[r²SCAN] La2Mn2C3 [C2/m, #12]: number of electrons in occupied 5d states per La atom = 2.1, number of electrons in occupied 4f states per La atom = 0.2, occupied La 4f band center relative to the Fermi level = -2.08 eV, number of electrons in occupied 3d states per Mn atom = 5.7, occupied Mn 3d band center relative to the Fermi level = -2.72 eV, number of electrons in occupied 2p states per C atom = 3.2
[r²SCAN] NiTeSe3 [C2/m, #12]: electric field gradient V_zz at Ni = 7.18 ×10²¹ V/m², (V_xx − V_yy)/V_zz at the Ni site = 0.43, magnitude of the Ni quadrupole coupling constant = 28.1 MHz, highest pure quadrupole resonance frequency of nickel = 14.5 MHz, electric field gradient V_zz at Te = -39.6 ×10²¹ V/m², (V_xx − V_yy)/V_zz at the Te site = 0.04
[r²SCAN] LaFeAl11 [C2/m]: density of states at the Fermi level = 0.40 per eV per atom
[r²SCAN] Ni3PdN [Cmmm, #65]: V/N = 10.7 A^3/atom
[r²SCAN] ZnTeO3 [Pbca]: second-order elastic constant C11 = 93.7 GPa, second-order elastic constant C12 = 73.6 GPa, second-order elastic constant C13 = 25.7 GPa, second-order elastic constant C22 = 155 GPa, second-order elastic constant C23 = 29.8 GPa, second-order elastic constant C33 = 65.3 GPa
[r²SCAN] SrSnV2O8 [P-3m1]: electric field gradient V_zz at V = -0.006 ×10²¹ V/m², (V_xx − V_yy)/V_zz at the V site = 0.00, magnitude of the V quadrupole coupling constant = 0.0077 MHz, highest pure quadrupole resonance frequency of vanadium = 0.0017 MHz
[r2SCAN+U+rVV10 shifted to the HSE06 gap] TlCoSbCl6 [P312, #149]: long-wavelength index of refraction = 1.98, optical permittivity ε_opt = 3.92, index of refraction n for 589 nm light = 2.05, Δn (long-wavelength limit) = 0.030, optical anisotropy Δn (589 nm) = 0.034, Abbe value = 17
[r2SCAN+U shifted to the HSE06 gap] Li3CoMn2O6 [C2, #5]: refractive index n for 589 nm light polarised almost normal to the a–b plane = 2.13, 589 nm refractive index along an indicatrix axis inclined at 3° to a = 2.33, real part of the refractive index for E ∥ b at 589 nm = 2.36
[r²SCAN] U3Hf2ZrN6 [C2/m, #12]: density of states at the Fermi level with spin-orbit coupling = 0.40 per eV per atom
[r²SCAN] TiW7 [R-3m, #166]: imaginary part of the dielectric constant due to interband transitions at 3 eV = 19, imaginary part of the dielectric constant due to interband transitions at 5 eV = 20
[r²SCAN] ZrTi5Ru6 [Immm, #71]: plasma frequency = 3.78 eV, rms Fermi velocity ⟨v_F²⟩^(1/2) = 6.13 ×10⁵ m/s, figure of merit ρ_0λ = 23.0 ×10⁻¹⁶ Ω m², smallest principal plasma frequency = 3.55 eV, plasma frequency along the direction where it is highest = 3.93 eV, product of bulk resistivity and mean free path (ρ_0λ) along the optimal axis = 21.7 ×10⁻¹⁶ Ω m²
[r²SCAN] MgHfPd2 [Fm-3m, #225]: shear modulus = 45.1 GPa, modulus of elasticity in tension = 122 GPa, Poisson's ratio ν = 0.35, volumetric mass density = 10.2 g/cc, bulk modulus (K) = 140 GPa, A^U = 0.40
[r2SCAN+rVV10] UH2I2Cl2 [C2/m, #12]: spin splitting between the valence band edges = 1.16 eV, absolute difference between majority- and minority-spin CBM energies = 0.73 eV
[r2SCAN+rVV10] (NH4)3P3O6N3H3·H2O [P2_1, #4]: electron effective mass m_n* (density of states) = 0.52 mₑ, N_C (300 K) = 9.5e+18 cm^-3, splitting between the lowest and second-lowest conduction bands = 0.89 eV, hole effective mass = 13 mₑ, hole DOS effective mass = 11 mₑ, 300 K effective density of valence-band states N_V = 9e+20 cm^-3
[r²SCAN] Bi4O5F2 [P-1, #2]: electron effective mass at 21° from the normal to the bc plane = 0.61 mₑ, electron effective mass at 10° from [1−11] = 0.99 mₑ, electron effective mass at 7° from [011] = 2.3 mₑ
[r²SCAN] SrIn6Sn2 [P-3m1, #164]: shear modulus = 11.0 GPa, modulus of elasticity in tension = 30.2 GPa, Poisson's ratio ν = 0.37, volumetric mass density = 6.76 g/cc, bulk modulus (K) = 38.8 GPa, A^U = 1.3